Computed values

gas-phase reaction SiClI3 → SiClI2 + I; a collision-limit estimate on PBE0-D3(BJ) with Lindemann falloff (remark: not checked against measurements); log10 of an upper bound on the rate constant in s⁻¹ (300 °C, in 100 Pa of N2) -9.3
the gas-phase reaction Al(Me-amd)Cl2 → Al(CH3NC(CH3)NCH2)Cl2 + H, Me-amd: N,N'-dimethylacetamidinate; a collision-limit estimate on r2SCAN-D4//PBE0-D3(BJ) with Lindemann falloff (remark: not checked against measurements); log10 of an upper bound on the rate constant in s⁻¹ (300 °C, in 100 Pa of N2) -15.2
gas-phase reaction CH2CHNH2 → CH2CHNH + H; a collision-limit estimate on PBE0-D3(BJ) with Lindemann falloff (remark: not checked against measurements); log10 of an upper bound on the rate constant in s⁻¹ (300 °C, in 100 Pa of N2) -16.5
gas-phase reaction MoO2Br2 → MoO2Br + Br; a collision-limit estimate on r2SCAN-D4//PBE0-D3(BJ) with Lindemann falloff (remark: not checked against measurements); log10 of an upper bound on the rate constant in s⁻¹ (300 °C, in 100 Pa of N2) -17.5
the gas-phase reaction SiCl2 → SiCl + Cl; a collision-limit estimate on ωB97M(2)//PBE0-D3(BJ) with Lindemann falloff (remark: not checked against measurements); log10 of an upper bound on the rate constant in s⁻¹ (300 °C, in 100 Pa of N2) -29.5
gas-phase reaction TaCl5 → TaCl4 + Cl; a collision-limit estimate on r2SCAN-D4//PBE0-D3(BJ) with Lindemann falloff (remark: not checked against measurements); log10 of an upper bound on the rate constant in s⁻¹ (300 °C, in 100 Pa of N2) -15.7
the gas-phase reaction Al(CH3CH(CH3)O)Cl2 → AlCl2 + CH3CH(CH3)O; a collision-limit estimate on PBE0-D3(BJ) with Lindemann falloff (remark: not checked against measurements); log10 of an upper bound on the rate constant in s⁻¹ (300 °C, in 100 Pa of N2) -21.2
gas-phase reaction WO2F2 → WOF2 + O; a collision-limit estimate on ωB97M-V//PBE0-D3(BJ) with Lindemann falloff (remark: not checked against measurements; the products need a change of spin); log10 of an upper bound on the rate constant in s⁻¹ (300 °C, in 100 Pa of N2) -42.8
gas-phase reaction CH3CCN(CH3)CH3 → CH3N(CH3)CCCH2 + H; a collision-limit estimate on r2SCAN-D4//PBE0-D3(BJ) with Lindemann falloff (remark: not checked against measurements); log10 of an upper bound on the rate constant in s⁻¹ (300 °C, in 100 Pa of N2) -13.6
gas-phase reaction CH3CH(CH3)NCHCH3 → CH3CHNCHCH3 + CH3; a collision-limit estimate on PBE0-D3(BJ) with Lindemann falloff (remark: not checked against measurements); log10 of an upper bound on the rate constant in s⁻¹ (300 °C, in 100 Pa of N2) -8.3
gas-phase reaction Ir(EtCp)(cod) → Ir(cyclo[C(CH2)CHCHCHCH])(cod) + CH3, cod: 1,5-cyclooctadiene; a collision-limit estimate on ωB97M(2)//PBE0-D3(BJ) with Lindemann falloff (remark: not checked against measurements); log10 of an upper bound on the rate constant in s⁻¹ (300 °C, in 100 Pa of N2) -12.2
gas-phase reaction HCl → Cl + H; a collision-limit estimate on r2SCAN-D4//PBE0-D3(BJ) with Lindemann falloff (remark: not checked against measurements); log10 of an upper bound on the rate constant in s⁻¹ (300 °C, in 100 Pa of N2) -31.7
gas-phase reaction Al(C2H5)2(MeCp) → Al(C2H5)(MeCp)(CH2) + CH3; a collision-limit estimate on PBE0-D3(BJ) with Lindemann falloff (remark: not checked against measurements); log10 of an upper bound on the rate constant in s⁻¹ (300 °C, in 100 Pa of N2) -11.7
the gas-phase reaction SiI3OH → SiI2OH + I; a collision-limit estimate on ωB97M-V//PBE0-D3(BJ) with Lindemann falloff (remark: not checked against measurements); log10 of an upper bound on the rate constant in s⁻¹ (300 °C, in 100 Pa of N2) -9.0
gas-phase reaction BH2OCH(CH2N(CH3)2)(CH3) → BH2OCHCH2N(CH3)2 + CH3; a collision-limit estimate on CCSD(T)//PBE0-D3(BJ) with Lindemann falloff (remark: not checked against measurements); log10 of an upper bound on the rate constant in s⁻¹ (300 °C, in 100 Pa of N2) -12.2
gas-phase reaction MoO2F2 → MoOF2 + O; a collision-limit estimate on ωB97M-V//PBE0-D3(BJ) with Lindemann falloff (remark: not checked against measurements); log10 of an upper bound on the rate constant in s⁻¹ (300 °C, in 100 Pa of N2) -36.7